{"compound": "rhombohedral CrCl3", "lab value": "a = 5.942, c = 17.333 Å (rhombohedral, single crystal, hexagonal axes, below 240 K transition, X-ray diffraction)", "method": "rVV10", "lattice parameter a [Å]": 5.983, "cell length c [Å]": 17.17}
{"compound": "orthorhombic MoReS2Te2", "space_group": "#44", "system": "Sb at the Re position, 1/4 substitution", "method": "revTPSS", "density of states N(E) averaged over approximately EF ± 0.4 eV [states/eV per atom]": 0.428}
{"compound": "CaCd2As2", "space_group": "P-3m1", "system": "(11-20) surface, 4.5 Å film", "method": "PBE0@PBE", "CBM depth below vacuum [eV]": 3.17}
{"compound": "tetragonal ordered Si0.125Ge0.875", "space_group": "#111", "system": "-1.5% biaxial strain in the (001) plane", "method": "GGA-PBE", "lattice parameter a [Å]": 5.631, "cell length c [Å]": 5.791}
{"compound": "tetragonal Si2CGe", "space_group": "#115", "system": "neutral C-on-Ge antisite defect, 32 atoms per supercell", "method": "r2SCAN+D3(BJ)-ATM+SOC", "density of states N(E) averaged over approximately EF ± 0.4 eV [states/eV per atom]": 0.141}
{"compound": "rhombohedral MgCdZn3S5", "space_group": "#160", "system": "(11-20) surface plane, 5.8 Å slab", "method": "GGA-PBEsol", "CBM depth below vacuum [eV]": 3.60}
{"compound": "Heusler Co2MnSi", "space_group": "Fm-3m", "lab value": "ordered moment 3.57 μB (Heusler, for Mn)", "method": "GGA-PBEsol", "density of states N(E) averaged over approximately EF ± 0.4 eV [states/eV per atom]": 0.382, "maximum local spin moment [μ_B]": 2.832}
{"compound": "trigonal ordered Mg0.5Hg0.5O", "space_group": "#156", "system": "(11-20) surface plane, 8.4 Å slab", "method": "GGA-PBE", "remark": "doubtful: it includes the strain energy of another functional's geometry", "surface energy per unit area [J m⁻²]": 0.79}
{"compound": "monoclinic SnGeBi4Te8", "space_group": "#12", "method": "DFT-LDA", "hole effective mass (harmonic mean over directions) [m_0]": 0.082}
{"compound": "dyscrasite (Ag3Sb)", "space_group": "#25", "system": "Zn at the Ag position (site 3 of 3), 8.33% Zn-doped", "method": "r²SCAN", "lattice parameter a [Å]": 3.282, "lattice parameter b [Å]": 4.588, "cell length c [Å]": 5.229, "doped-site bond distance d_avg, averaged over the 12 nearest neighbours [Å]": 3.004, "volume change per atom [%]": -0.024}
{"compound": "hexagonal BN", "space_group": "#187", "system": "atomically thin sheet, 1 monolayer", "lab value": "BN (cubic, F-43m): electron affinity -0.3 eV", "method": "SCAN", "CBM depth below vacuum [eV]": 0.84}
{"compound": "rhombohedral Sb", "space_group": "R-3m", "system": "Pb substituting for Sb, under -1% of biaxial strain in the (0001) plane, 12.5% Pb", "method": "GGA-PBEsol", "lattice parameter a [Å]": 4.281, "cell length c [Å]": 11.30, "doped-site bond distance d_avg, averaged over the 6 nearest neighbours [Å]": 3.107, "volume change per atom [%]": 1.139}